DFT (PBEsol) gives a slab model of the (101̄0) surface of Li₃LaBi₂ (around 12 Å in thickness) an ionization potential of 3.7 eV.